Computed values

compound, system, theory, remark, electron barrier shift ΔΦe at the upper interface (nonstoichiometric minus stoichiometric) [eV]
shorted FeCAP made of (001)-oriented Pca21 Hf0.5Zr0.5O2 and W(110) electrodes, "8 cation planes thick, ordered alloy, bcc W strained to fit the film, abrupt single-domain model, polarization counted from cubic fluorite, with Ta in place of all the outermost cations and 1/2 O added for each outermost cation at its top interface, polarized away from the top interface", PBEsol on r2SCAN+rVV10 geometries, not checked against measurements, 0.30
shorted FeCAP made of (001)-oriented Pca21 Hf0.5Zr0.5O2 and Mo(110) electrodes, "8 cation planes thick, ordered alloy, bcc Mo strained to fit the film, single domain, polarization counted from cubic fluorite, with Si in place of all the outermost cations at its top interface, polarized toward the top interface", r2SCAN+rVV10, not checked against measurements; an interface reacted, -0.55